Computed values

Task: estimate the r²SCAN result for hexagonal YH3O3(0001) (8.7 Å slab).
Answer: surface energy 0.75 J/m2

Q: What does HSEsol give for the (10-11) surface of Ru2Pt3 (space group R-3m) (7.0 Å film) (remark: doubtful: it includes the strain energy of another functional's geometry)?
A: The surface energy is 2.70 J/m2.

Q: What does MACE-MPA-0 (machine-learned potential) give for intermetallic Co4Ni5(100) (space group I4/mmm) (7.4 Å slab)?
A: The surface energy is 2.68 J/m2.

Task: estimate the HSE06 result for the (100) surface of Sr3GeO (space group Pnma) (7.1 Å film).
Answer: surface energy 0.55 J/m2

Task: estimate the r²SCAN+rVV10 result for the (11-20) face of Zr3NbN4 (zirconium niobium nitride) (space group R-3m) (6.4 Å slab).
Answer: surface energy 2.99 J/m2

Q: What does LDA give for ordered CdS0.2Te0.8(010) (space group Cm) (4.5 Å slab) (remark: doubtful: it includes the strain energy of another functional's geometry)?
A: The surface energy is 0.38 J/m2.

Q: What does HSE06 give for ordered MgSe0.5Te0.5(11-20) (space group P3m1) (8.8 Å slab)?
A: The surface energy is 0.33 J/m2.

Q: What does PET-OMat-S (machine-learned potential) give for intermetallic Ag2Cu7(110) (space group Immm) (8.4 Å slab)?
A: The surface energy is 1.19 J/m2.